{"formula": "a-Si₃N₄ surface bearing 4.3 NH₂ groups and 4.3 NH groups per nm²", "case": "reaction [C4H11N]* + HfCl4 → [C4H11N]·HfCl4* at a full inhibitor layer of butylamine (bound by BuNH2 → C4H11N*; 1.7 per nm²), 1.16 nm² cell, gas at 10 Pa", "xc": "transition-state theory on r2SCAN+rVV10", "remark": "not checked against measurements; an unconfirmed saddle; its edge-sharing tetrahedra may be unusually reactive; one patch of a glass that a learned potential made; the product can fall back, so it assumes a further step that takes 1 s; the reference layer relaxed to a lower form; the separated products may be too high; the slab has a lower form; with estimated vibrations", "log10(r_net / s⁻¹) per site at 150 °C, competing reactions neglected": -9.9, "log10(r_net / s⁻¹) per site at 250 °C, competing reactions neglected": -8.0, "log10(r_net / s⁻¹) per site at 350 °C, competing reactions neglected": -6.7}
{"formula": "bare RuAl (110) substrate", "case": "surface Ru atom (bonded to 6 Al and 4 Ru, and to 2 C of the adsorbate; 0.2 Å above the adsorbate-free surface's top heavy atom) beside intact adsorbed C2H4, coverage 1.00 per nm²", "xc": "r2SCAN+rVV10", "shortest Ru–Al bond [Å]": 2.58, "longest Ru–Al bond [Å]": 2.72, "minimum Ru–Ru bond length [Å]": 2.88, "max. Ru-Ru bond distance [Å]": 3.11, "minimum substrate–adsorbate bond length d(Ru–C) [Å]": 2.15, "longest surface–adsorbate Ru–C bond [Å]": 2.25}
{"formula": "pristine Ru(0001)", "case": "N atom (in C8H20N2Si; bonded to H, C and Si, and to Ru of the surface) of reacted SiH2(NHtBu)2 (split into C8H21N2Si (on Ru) and H (on Ru)), coverage 0.63 per nm²", "xc": "RPBE ΔSCF on r2SCAN+rVV10 geometries", "remark": "its lab check passed, but had no case like this; other products may be lower", "binding energy of the N 1s photoemission line (zero at the Fermi level, calibrated using one measured line) [eV]": 398.51}
{"formula": "gas-phase reaction AsEt3 + NH3 → AsEt2(NH2) + C2H6", "xc": "transition-state theory on ωB97M(2)//PBE0-D3(BJ)", "remark": "not checked against measurements; the barrier from the reactants' complex may be much higher", "decadic logarithm of the rate per molecule (s⁻¹) at T = 200 °C with 100 Pa of the co-reactant": -27.1, "decadic logarithm of the rate per molecule (s⁻¹) at T = 300 °C with 100 Pa of the co-reactant": -21.9, "decadic logarithm of the rate per molecule (s⁻¹) at T = 400 °C with 100 Pa of the co-reactant": -18.2}
{"formula": "a-InGaZnO (In:Ga:Zn = 2:1:1)", "case": "In atom (bonded to 5 O at 2.05 to 2.18 Å), defect-free, quenched sample 3", "xc": "r²SCAN", "remark": "such values missed their lab check, which had only other elements; a learned potential made the glass", "quadrupole coupling constant C_Q of ¹¹⁵In [MHz]": -242, "η (EFG)": 0.63}
{"formula": "amorphous SiO2 with 4.1 OH per nm²", "case": "H2 adsorbed on a full inhibitor layer of 2,2,6,6-tetramethyl-3,5-heptanedione (enol) (bound by Hthd + OH* → C11H19O2* + H2O; 1.4 per nm²), 1.45 nm² cell", "xc": "r2SCAN+rVV10", "remark": "this method missed its lab check on layers' densities and losses; one patch of a glass that a learned potential made; the reference surface relaxed to a lower form; the slab has a lower form", "molecular ΔE_ads (negative for binding) [eV]": -0.07}
{"formula": "a-InGaZnO (In:Ga:Zn = 4:2:3)", "case": "O atom (of a hydroxyl; neighbours Zn at 2.02 Å (which has 4 O), In at 2.21 Å (6 O), Zn at 2.26 Å (5 O); H at 0.970 Å; 0.97 Å from the defect) at interstitial H (charge +1; as a hydroxyl; nearest metals Zn at 2.5 Å, Zn at 2.7 Å, Zn at 2.8 Å, In at 2.9 Å and Ga at 3.6 Å), 1 eV broadening, energy scale calibrated to ZnO's measured peak", "xc": "r2SCAN with half a core hole", "remark": "such values missed their lab check; a learned potential made the glass", "leading-edge position of the O K-edge XAS at σ_abs = 0.25 Mb [eV]": 533.42, "O K-edge XAS intensity-weighted average energy (IWAE, 528–548 eV) [eV]": 539.91, "position of the 1st of 4 absorption peaks at the O K edge [eV]": 536.3, "hν at the 2nd of 4 O K-edge absorption maxima [eV]": 537.8, "O K-edge XAS peak energy E_peak (3rd of 4) [eV]": 543.6, "photon energy of the 4th of 4 absorption maxima at the oxygen K edge [eV]": 545.2}
{"formula": "amorphous InGaZnO4", "case": "O atom (neighbours Ga at 1.94 Å (which has 6 O), Ga at 1.96 Å (5 O), Ga at 1.97 Å (5 O), Zn at 2.25 Å (4 O); 3.95 Å from the defect) at interstitial H (charge -1; as H on metal; nearest metals Ga at 1.7 Å, Zn at 1.7 Å, Ga at 3.0 Å, In at 3.3 Å and Ga at 3.4 Å)", "xc": "HSE06 ΔSCF on r2SCAN geometries", "remark": "not checked against measurements; a learned potential made the glass; the structure isn't a minimum in HSE06; usually not the lowest form at this charge; without the cell's charged background, about 0.2 eV higher per unit of positive charge", "EB(O 1s) − ⟨EB(O 1s, defect-free film)⟩ [eV]": 0.00}
{"formula": "rutile titania", "sg": "#136", "case": "nearest-neighbor V_O–Hᵢ pair, charge +1, C2v symmetry, local vibrational mode: the 2nd highest of 2", "xc": "PBEsol at r2SCAN's lattice", "remark": "the perfect host has unstable modes in r2SCAN; the H fills the vacancy", "vibrational wavenumber in the harmonic approximation using a cell with 78 sites and a single k point [1/cm]": 925}
{"formula": "4H-silicon carbide", "case": "nearest-neighbor C_Si–V_Si pair, 4H polytype, charge -3, spin 1/2, on the hexagonal site of Si and the quasi-cubic site of Si, about Cs symmetry, nucleus: C with 1 C at 1.67 Å and 3 Si at 1.92 to 1.94 Å, 2.6 Å from the atom with the most spin, mean of 2 alike", "xc": "DD-PBE0 on HSE06 geometries", "¹³C isotropic hyperfine parameter a_iso [MHz]": 15.8, "anisotropic ¹³C HFC A_aniso (A∥ = A_iso + 2A_aniso) [MHz]": 1.81, "spin density integrated over the atom's Voronoi cell [electrons]": 0.015}
{"formula": "undercoordinated O with one Si neighbor near the interface of amorphous SiO₂ on monolayer MoS₂", "case": "0.5 Å into the amorphous SiO2 from interface 1", "xc": "r2SCAN+rVV10", "remark": "one site in one model; shallow levels aren't counted; includes a wider rearrangement of the stack", "lowest-energy charge state when the Fermi level lies at the monolayer MoS₂ valence-band edge [e]": 1, "ground-state defect charge q with εF at the monolayer MoS₂ conduction-band minimum [e]": -1}
{"formula": "amorphous In-Ga oxide (In:Ga = 1:1)", "case": "O atom (of a hydroxyl; neighbours Ga at 1.86 Å (which has 4 O), In at 2.14 Å (5 O); H at 1.038 Å; 1.04 Å from the defect) at interstitial H (charge +1; as a hydroxyl; nearest metals Ga at 2.4 Å, In at 2.7 Å, Ga at 2.8 Å, In at 2.9 Å and In at 3.1 Å)", "xc": "LAK with a full core hole on r2SCAN geometries", "remark": "such values missed their lab check; a learned potential made the glass; includes a lasting rearrangement of the glass", "defect-induced shift of the same atom's O K-edge onset [eV]": 1.62, "shift in the center of gravity of the O K-edge absorption relative to the same atom without the defect [eV]": 1.39}
{"formula": "interstitial H in the subsurface of Si-terminated CoSi₂(111)", "case": "2.0 H atoms/nm², most stable site up to 2.58 Å deep", "xc": "RPBE on rescaled rev-vdW-DF2 geometries", "remark": "the same calculation in rev-vdW-DF2 missed its lab check on pure metals; the thin clean slab is slightly more stable with its upper planes slid", "incorporation energy of H with μ_H = ½ E(H₂) (gas-phase molecule, negative if exothermic) [eV]": 0.89, "relative energy (on-surface hydrogen taken as zero) [eV]": 1.14}
{"formula": "the Ta vacancy on Si/Ta-terminated CuAl2-type Ta2Si(110)", "case": "ideal cut, lowest-energy termination", "xc": "RPBE", "remark": "not checked against measurements; this ideal face wouldn't be stable in equilibrium", "effective formation energy E_f,eff at T = 300 °C, referenced to the stoichiometric bulk [eV]": 0.08}
{"formula": "reaction Ir(EtCp)* + O* → Ir* + cyclo[C(CH2CH3)(O)CHCHCHCH]* on Ir(111)", "xc": "harmonic transition-state theory on rev-vdW-DF2", "remark": "this method missed its lab check on barriers; the saddle is only one stage's, and another may be higher; the barrier may be too low, as DFT didn't follow the whole path; DFT didn't follow the whole path", "log10 of the forward reaction rate per site in s⁻¹ at unit coverages and 200 °C": -13.1, "log10 of the forward reaction rate per site in s⁻¹ at unit coverages and 300 °C": -8.9, "log10 of the forward reaction rate per site in s⁻¹ at unit coverages and 400 °C": -5.9, "log10 of the reverse rate constant in s⁻¹ at 300 °C, per site at unit coverages": 2.5}
{"formula": "single Ta atom on freestanding InSe monolayer with one Se vacancy in the top Se layer", "case": "at the transition state for passing through", "xc": "r2SCAN+rVV10", "deformation energy of the sheet [eV]": 3.18}